First-principles data

DFT-r2SCAN gives Y2AlGe (Amm2) an average atomic basin volume of yttrium from Bader analysis of 18.0 Å³, an average atomic basin volume of aluminum from Bader analysis of 25.4 Å³ and an average atomic basin volume of germanium from Bader analysis of 33.8 Å³. DFT-r2SCAN predicts that La3Ir4Zn4 (Immm) has an average atomic basin volume of lanthanum from Bader analysis of 20.2 Å³, an average atomic basin volume of iridium from Bader analysis of 25.0 Å³ and an average atomic basin volume of zinc from Bader analysis of 14.1 Å³. DFT-r2SCAN predicts that Cr4GaC2As (P-6m2) has an average atomic basin volume of chromium from Bader analysis of 9.4 Å³, an average atomic basin volume of gallium from Bader analysis of 18.6 Å³, an average atomic basin volume of carbon from Bader analysis of 10.6 Å³ and an average atomic basin volume of arsenic from Bader analysis of 18.2 Å³. DFT-r2SCAN gives Hf2Zn2In (P4/mbm) an average atomic basin volume of hafnium from Bader analysis of 16.2 Å³, an average atomic basin volume of zinc from Bader analysis of 18.2 Å³ and an average atomic basin volume of indium from Bader analysis of 23.3 Å³. DFT-r2SCAN gives Na3OsO5 (P3_121) an average atomic basin volume of sodium from Bader analysis of 8.4 Å³, an average atomic basin volume of osmium from Bader analysis of 11.3 Å³ and an average atomic basin volume of oxygen from Bader analysis of 16.1 Å³. DFT-r2SCAN gives Sc3Hf3TaN8 (R-3m) an average atomic basin volume of scandium from Bader analysis of 9.0 Å³, an average atomic basin volume of hafnium from Bader analysis of 10.8 Å³, an average atomic basin volume of tantalum from Bader analysis of 9.5 Å³ and an average atomic basin volume of nitrogen from Bader analysis of 13.9 Å³. DFT-r2SCAN predicts that Nd3Ir4Sn13 (Pm-3n) has an average atomic basin volume of neodymium from Bader analysis of 20.6 Å³, an average atomic basin volume of iridium from Bader analysis of 23.7 Å³ and an average atomic basin volume of tin from Bader analysis of 23.7 Å³. DFT-r2SCAN gives Cu2InGe (P2_1/m) an average atomic basin volume of copper from Bader analysis of 14.0 Å³, an average atomic basin volume of indium from Bader analysis of 20.4 Å³ and an average atomic basin volume of germanium from Bader analysis of 17.8 Å³. r2SCAN+rVV10 predicts that double perovskite Cs2NaLuCl6 has an average atomic basin volume of cesium from Bader analysis of 37.8 Å³, an average atomic basin volume of sodium from Bader analysis of 8.6 Å³, an average atomic basin volume of lutetium from Bader analysis of 12.9 Å³ and an average atomic basin volume of chlorine from Bader analysis of 32.8 Å³. r2SCAN+rVV10 gives Cs2NiMnS4 (Fddd) an average atomic basin volume of cesium from Bader analysis of 37.1 Å³, an average atomic basin volume of nickel from Bader analysis of 12.1 Å³, an average atomic basin volume of manganese from Bader analysis of 11.0 Å³ and an average atomic basin volume of sulfur from Bader analysis of 32.0 Å³. DFT-r2SCAN predicts that CsCl-type CsAu (Pm-3m) has an average atomic basin volume of cesium from Bader analysis of 35.9 Å³ and an average atomic basin volume of gold from Bader analysis of 42.1 Å³. DFT-r2SCAN gives YbTaF7 (P21/m) an average atomic basin volume of ytterbium from Bader analysis of 13.9 Å³, an average atomic basin volume of tantalum from Bader analysis of 8.8 Å³ and an average atomic basin volume of fluorine from Bader analysis of 12.2 Å³. DFT-r2SCAN predicts that TiCoAs (Pnma) has an average atomic basin volume of titanium from Bader analysis of 10.0 Å³, an average atomic basin volume of cobalt from Bader analysis of 12.1 Å³ and an average atomic basin volume of arsenic from Bader analysis of 17.8 Å³. DFT-r2SCAN predicts that Hf6RuIn2 (P-62m) has an average atomic basin volume of hafnium from Bader analysis of 18.4 Å³, an average atomic basin volume of ruthenium from Bader analysis of 25.4 Å³ and an average atomic basin volume of indium from Bader analysis of 27.5 Å³. DFT-r2SCAN predicts that MoCrP (Pnma) has an average atomic basin volume of molybdenum from Bader analysis of 14.1 Å³, an average atomic basin volume of chromium from Bader analysis of 9.7 Å³ and an average atomic basin volume of phosphorus from Bader analysis of 15.1 Å³. r2SCAN+rVV10 predicts that HgAlICl4 (C2/m) has an average atomic basin volume of mercury from Bader analysis of 23.7 Å³, an average atomic basin volume of aluminum from Bader analysis of 4.6 Å³, an average atomic basin volume of iodine from Bader analysis of 45.9 Å³ and an average atomic basin volume of chlorine from Bader analysis of 33.9 Å³.